Calculations on Te4O9 [R-3] with evGW0 from r²SCAN yield a smallest direct gap from eigenvalue self-consistent GW0 of 4.54 eV.
With r²SCAN+U+rVV10, we obtain for monoclinic Li4Ni3SnP4O16 [Pm] (remark: the magnetic order is undecided) a net spin moment of 0.07 μB/atom.
With r2SCAN, we obtain for tetragonal Ga5CoSc [P4/mmm] an E_f of -0.44 eV atom⁻¹.
Calculations on interstitial N in Ni2Si3 [P63/mmc] with r2SCAN yield an effective volume of one added nitrogen atom of 10.4 Å^3 and a total magnetic moment of the cell with one extra N atom relative to the pristine cell of 0.00 Bohr magnetons.
With r2SCAN, we obtain for delta-Ga3Ni5 a lowest antisite pair formation energy of 0.79 eV.
Calculations on rhombohedral PtGe64 [R-3m] with PBEsol yield a computed electronic band gap of 0.00 eV.
Calculations on Ba2MoO4 [I4/mmm] with HSE06 yield a theoretical density of 6.63 g cm⁻³ and an energy relative to competing phases of 1 meV atom⁻¹.
Calculations on hexagonal Nb2MgB6 [P6/mmm] with r2SCAN yield a theoretical density of 5.53 g cm⁻³, an energy relative to competing phases of -35 meV atom⁻¹, a cohesion energy of 6.38 eV atom⁻¹ and a D(EF) of 0.16 per eV per atom.
With r²SCAN+rVV10, we obtain for RuHg7As8P8 [P1] a theoretical density of 6.93 g cm⁻³, an energy relative to competing phases of 230 meV atom⁻¹, a cohesion energy of 2.58 eV atom⁻¹ and a D(EF) of 0.20 per eV per atom.
With r2SCAN, we obtain for rhombohedral Sc5C2N2(0001) [R-3m] a work function of 4.44 eV.
With DD-r²SCANH with spin-orbit coupling, we obtain for orthorhombic Ga3LaCaO7 [Cmm2] a computed electronic band gap of 6.42 eV.
With r2SCAN, we obtain for rhombohedral Pd7Sr3B2(0001) [R-3m] an E_surf of 0.96 J/m2.